3C-gallium monophosphide, hydrogen in an interstitial position paired with a phosphorus vacancy, charge +1, spin 1/2, about Cs symmetry, nucleus: Ga with 3 P at 2.34 to 2.37 Å, with the most spin; DD-PBE0 on HSE06 geometries (remark: this charge is never the stable one); site spin magnetisation (Voronoi-cell integration): 0.297 electrons
ordered Hf₀.₅Zr₀.₅O₂ [Pc], cobalt substituting for hafnium, polar orthorhombic phase, Hf and Zr in alternate (001) planes, charge +1, spin 1, about C1 symmetry, nucleus: Zr with 7 O at 2.08 to 2.29 Å, 3.63 Å from the atom with the most spin; DFT-HSE06 (remark: a lower, rearranged state exists; the ground state is unsure); site spin magnetisation (Voronoi-cell integration): 0.003 electrons; integrated s spin density inside the atomic PAW sphere: 0.001 electrons; p-orbital spin population in the atom's PAW sphere: 0.001 electrons; d-orbital spin population in the atom's PAW sphere: 0.001 electrons
rutile tin(IV) oxide [P4₂/mnm], calcium substituting for tin, charge 0, spin 1, about C2v symmetry, nucleus: Sn with 6 O at 1.99 to 2.08 Å, 4.78 Å from the atom with the most spin, mean of 2 alike; DD-PBE0 on HSE06 geometries; site spin magnetisation (Voronoi-cell integration): 0.000 electrons
hexagonal La2O3 [P-3m1], Si on La's site next to Y on La's site, charge 0, spin 1/2, about Cs symmetry, nucleus: La with 7 O at 2.37 to 2.75 Å, 7.0 Å from the atom with the most spin; PBEsol on HSE06 geometries (remark: this charge is never the stable one); site spin magnetisation (Voronoi-cell integration): 0.005 electrons
diamond-cubic germanium [Fd3̄m], substitutional nitrogen atom paired with a substitutional aluminum atom, at the measured lattice, charge -1, spin 1/2, about Cs symmetry, nucleus: Ge with 4 Ge at 2.45 Å, 6.22 Å from the atom with the most spin; r²SCAN on HSE06 geometries (remark: this charge is never the stable one); site spin magnetisation (Voronoi-cell integration): 0.019 electrons
β-trisilicon tetranitride, mercury substituting for silicon, charge -3, spin 1/2, about Cs symmetry, nucleus: Si with 4 N at 1.65 to 1.77 Å, 2.9 Å from the atom with the most spin, mean of 2 alike; PBEsol on HSE06 geometries (remark: this charge is never the stable one); site spin magnetisation (Voronoi-cell integration): 0.002 electrons
HfSiO₄ (hafnium(IV) silicate) [I4₁/amd], hafnium vacancy paired with a silicon antisite on the hafnium site, charge 0, spin 1, about C1 symmetry, nucleus: Hf with 8 O at 1.99 to 2.37 Å, 2.37 Å from the atom with the most spin; r²SCAN on HSE06 geometries; site spin magnetisation (Voronoi-cell integration): -0.009 electrons
monoclinic ZrO2 [P21/c], Rh on Zr's site, charge +1, spin 1, about C1 symmetry, nucleus: Rh with 6 O at 1.82 to 2.14 Å, part of the defect and with the most spin; DFT-HSE06; site spin magnetisation (Voronoi-cell integration): 1.137 electrons; integrated s spin density inside the atomic PAW sphere: 0.003 electrons; d-orbital spin population in the atom's PAW sphere: 1.123 electrons; f component of the site's PAW-sphere spin magnetisation: 0.001 electrons
diamond cubic Si [Fd-3m], Se on Si's site next to interstitial Cl, charge 0, spin 1/2, about Cs symmetry, nucleus: Si with 4 Si at 2.35 to 2.36 Å, 4.65 Å from the atom with the most spin, mean of 2 alike; DD-PBE0 on HSE06 geometries (remark: probably depends on the cell's size; sensitive to the k-mesh); site spin magnetisation (Voronoi-cell integration): 0.004 electrons
zinc blende gallium monoarsenide [F4̄3m], oxygen substituting for arsenic paired with a gallium antisite on the arsenic site, charge 0, spin 1/2, about C1 symmetry, nucleus: Ga with 3 As at 2.44 to 2.49 Å and 1 Ga at 2.50 Å, 2.5 Å from the atom with the most spin; r²SCAN on HSE06 geometries; site spin magnetisation (Voronoi-cell integration): 0.180 electrons
monoclinic hafnium(IV) oxide, yttrium substituting for hafnium paired with sulfur substituting for oxygen, charge 0, spin 1/2, on the O site with 3 Hf at a mean 2.08 Å, about C1 symmetry, nucleus: Hf with 6 O at 2.05 to 2.24 Å and 1 S at 2.44 Å, 2.44 Å from the atom with the most spin; r²SCAN on HSE06 geometries (remark: this charge is never the stable one); site spin magnetisation (Voronoi-cell integration): 0.012 electrons
zinc-blende SiGe [F-43m], interstitial Co, an ordered alloy, charge 0, spin 3/2, about Td symmetry, nucleus: Ge with 4 Si at 2.40 to 2.41 Å, 4.86 Å from the atom with the most spin, mean of 4 alike; DFT-HSE06; site spin magnetisation (Voronoi-cell integration): 0.017 electrons; integrated s spin density inside the atomic PAW sphere: 0.008 electrons; p-orbital spin population in the atom's PAW sphere: 0.004 electrons
4H-SiC [P63mc], Ti on Si's site next to interstitial N, 4H polytype, charge 0, spin 1/2, on the quasi-cubic site of Si, about Cs symmetry, nucleus: Si with 4 C at 1.85 to 1.89 Å, 2.65 Å from the atom with the most spin, mean of 2 alike; DD-PBE0 on HSE06 geometries; site spin magnetisation (Voronoi-cell integration): 0.062 electrons
C-type yttrium sesquioxide, oxygen vacancy paired with germanium substituting for yttrium, charge -2, spin 1/2, on the Y site with 6 O at a mean 2.28 Å, about C1 symmetry, nucleus: Y with 5 O at 2.23 to 2.29 Å, 3.24 Å from the atom with the most spin; PBEsol on HSE06 geometries; site spin magnetisation (Voronoi-cell integration): 0.037 electrons
w-aluminium nitride, titanium substituting for aluminum paired with scandium substituting for aluminum, charge 0, spin 1/2, about Cs symmetry, nucleus: Al with 4 N at 1.88 to 1.91 Å, 3.02 Å from the atom with the most spin; DD-PBE0 on HSE06 geometries; site spin magnetisation (Voronoi-cell integration): 0.007 electrons
β-gallium sesquioxide, tin substituting for gallium paired with iron substituting for gallium, charge +1, spin 5/2, on the Ga site with 6 O at a mean 2.00 Å and the Ga site with 6 O at a mean 2.00 Å, about C1 symmetry, nucleus: Sn with 6 O at 2.01 to 2.10 Å, part of the defect, 3.19 Å from the atom with the most spin; DD-PBE0 on HSE06 geometries; site spin magnetisation (Voronoi-cell integration): 0.000 electrons